First-principles data

Compound; Symmetry; Method; Result
RuCuGaAl; F4̄3m; MACE-MPA-0 (machine-learned potential); "shear modulus (Hill average) 42.17 GPa; Young's modulus (Hill average) 117.0 GPa; elastic constant C11 194.8 GPa; elastic constant C12 162.9 GPa; elastic constant C44 78.95 GPa; Poisson's ratio (Hill average) 0.388"
Li₂MgThTe₄; P2/m; PET-OMat-S (machine-learned potential); "shear modulus (Hill average) 16.19 GPa; Young's modulus (Hill average) 41.26 GPa; Poisson's ratio (Hill average) 0.274; longitudinal speed of sound in a polycrystal 3.043 km/s; transverse speed of sound in a polycrystal 1.697 km/s; elastic Debye temperature 183.5 K"
ordered Sc₀.₅In₀.₂₅Al₀.₂₅N; R3̄m; PET-MAD-S 1.6 (machine-learned potential); "shear modulus (Hill average) 130.8 GPa; Young's modulus (Hill average) 325.5 GPa; elastic constant C11 410.8 GPa; elastic constant C12 129.2 GPa; elastic constant C13 96.21 GPa; elastic constant C33 443.0 GPa"
Hf2Mo2CN2; Imm2; PET-OMat-S (machine-learned potential); "shear modulus (Hill average) 128.9 GPa; Young's modulus (Hill average) 328.5 GPa; Poisson's ratio (Hill average) 0.274; longitudinal speed of sound in a polycrystal 6.042 km/s; transverse speed of sound in a polycrystal 3.373 km/s; elastic Debye temperature 484.0 K"
LaYSeP; R3m; PET-MAD-S 1.6 (machine-learned potential); "shear modulus (Hill average) 39.44 GPa; Young's modulus (Hill average) 99.81 GPa; elastic constant C11 123.7 GPa; elastic constant C12 36.98 GPa; elastic constant C13 53.37 GPa; elastic constant C33 103.5 GPa"
ZnCdHgO₃; P1; PBEsol; "shear modulus (Hill average) 16.05 GPa; Young's modulus (Hill average) 45.94 GPa; highest zone-centre vibration of the computed cell 500.4 cm⁻¹; energy of mixing from ZnCd2O3 and ZnHg2O3 in the Cc structure 0.689 meV/atom; Poisson's ratio (Hill average) 0.431; longitudinal speed of sound in a polycrystal 4.078 km/s"
ordered Na₀.₅Li₀.₅SnCl₃; R3; PET-MAD-S 1.6 (machine-learned potential); "shear modulus (Hill average) 4.85 GPa; Young's modulus (Hill average) 12.35 GPa; elastic constant C11 20.33 GPa; elastic constant C12 10.94 GPa; elastic constant C13 3.50 GPa; elastic constant C33 11.49 GPa"
Ta6MoRh; Cmmm; PET-MAD-S 1.6 (machine-learned potential); "shear modulus (Hill average) 70.66 GPa; Young's modulus (Hill average) 185.8 GPa; Poisson's ratio (Hill average) 0.315; longitudinal speed of sound in a polycrystal 4.087 km/s; transverse speed of sound in a polycrystal 2.126 km/s; elastic Debye temperature 275.2 K"
Ca₂MgNP; P4/mmm; PBEsol; "shear modulus (Hill average) 62.24 GPa; Young's modulus (Hill average) 146.5 GPa; elastic constant C11 167.9 GPa; elastic constant C12 17.54 GPa; elastic constant C13 33.35 GPa; elastic constant C33 178.2 GPa"
ordered Cs₀.₅Rb₀.₅InO; Cm; MACE-MPA-0 (machine-learned potential); "shear modulus (Hill average) 11.07 GPa; Young's modulus (Hill average) 28.09 GPa; Poisson's ratio (Hill average) 0.269; longitudinal speed of sound in a polycrystal 2.753 km/s; transverse speed of sound in a polycrystal 1.548 km/s; elastic Debye temperature 167.4 K"
SrMgTi₂O₆; Fm3̄m; LDA+U; "shear modulus (Hill average) 111.2 GPa; Young's modulus (Hill average) 281.7 GPa; highest zone-centre vibration of the computed cell 906.9 cm⁻¹; Poisson's ratio (Hill average) 0.266; longitudinal speed of sound in a polycrystal 8.803 km/s; transverse speed of sound in a polycrystal 4.967 km/s"
FeNi₂ZnN; P4/mmm; SevenNet-l3i5 (machine-learned potential); "shear modulus (Hill average) 63.71 GPa; Young's modulus (Hill average) 173.0 GPa; elastic constant C11 325.4 GPa; elastic constant C12 123.3 GPa; elastic constant C13 123.5 GPa; elastic constant C33 447.5 GPa"